crystal	system	functional	remark	molecular ΔE_ads (negative for binding) [eV]
amorphous Si3N4 with surface densities of 4.3 NH2 and 4.3 NH per nm²	WF6 adsorbed on a full inhibitor layer of acetic acid (bound by AcOH + NH2* → C2H3O2* + NH3; 4.3 per nm²), 1.16 nm² supercell	HSE06-D3(BJ)//r²SCAN+rVV10	not checked against measurements; one patch of a glass that a learned potential made; the slab has a lower form	-0.51